Calculated properties

With HSE06 ΔSCF on r²SCAN geometries, we obtain for an O atom (neighbours Zn at 2.05 Å (which has 4 O), In at 2.17 Å (5 O), In at 2.19 Å (3 O), In at 2.30 Å (6 O); 2.94 Å from the defect) at an O vacancy (charge 0; the missing O was bonded to 2 In and 1 Zn; nearest metals In at 1.8 Å, Zn at 2.2 Å, In at 2.5 Å, Ga at 3.3 Å and In at 3.6 Å) in a-InGaZnO4 at a low density of 4.75 g/cm³ (remark: not checked against measurements; a learned potential made the glass; includes a lasting rearrangement of the glass) an O 1s chemical shift in binding energy, referenced to the average of all O sites in the defect-free film of 0.14 eV. Calculations on Al(EtCp)I2 adsorbed on Al/Ir-terminated IrAl(110) with optB88-vdW//rev-vdW-DF2 (remark: the same calculation in rev-vdW-DF2 missed its lab check) yield a ΔE_ads (negative for stable adsorption) of -3.45 eV and a formation energy taking Al(s), CH4(g), HI(g) and H2(g) as the reference states of 1.28 eV.